DFT results

When Ba6Ni5S15 in R32 is calculated with r²SCAN, the electronic density of states near the Fermi level (within about 0.4 eV) is 0.567 states/eV per atom.

When MnAu5 in Pmmn (+2.4% biaxial strain in the (100) plane) is calculated with LDA, the electronic density of states near the Fermi level (within about 0.4 eV) is 0.393 states/eV per atom, the spin polarisation near the Fermi level is -27.18 % and the maximum local spin moment is 3.816 μB.